Simulation summary

formula; system; functional; ground-state q_Bader(Ga) [e]; change in Ga Bader charge relative to the perfect crystal [e]
gallium nitride (GaN); Rh dopant on a Ga site, charge +2, atom: Ga with 4 N at 1.92 to 2.02 Å, 3.2 Å from the defect; r2SCAN; 1.61; 0.00